AgIn3Sb2Te2 (space group P-4m2) by QSGW → calculated band gap 0.67 eV
1T-PtTe2 by r²SCAN+D4 → density 9.91 g/cm³, states at Fermi level 0.398 per eV per atom; vs experiment: density 10.16 g/cm³ (moncheite)
Hf6CN2 (space group P-31m), (2-1-11) surface by r2SCAN → work function 3.66 eV
Er2Mo3Si4 (space group P21/c) by r2SCAN → density 8.23 g/cm³, energy above competing phases 6 meV/atom, states at Fermi level 0.31 per eV per atom
In3Se4 (space group R-3m) by r2SCAN → magnetic moment 0.00 μB per atom
ZnMo2O7 (space group P21), V on Zn's site by the study of a defect in HSE06 (with r²SCAN's lattice and size correction) → defect's donor level by HSE06, below the conduction-band bottom 1.54 eV, defect's acceptor level by HSE06, above the valence-band top 4.81 eV, defect's deepest level by HSE06, from the nearer band edge 1.98 eV
SrMg6Zn2 (space group P4/mmm) by r²SCAN+rVV10 → formation energy -0.10 eV per atom
geikielite (MgTiO3) (space group R-3) by derived from HSE06, and from the study of self-trapping (r²SCAN, with the carrier's self-interaction removed), with any spin-orbit correction → calculated band gap, with any spin-orbit shift, less the depth of the self-trapped electron's level 3.62 eV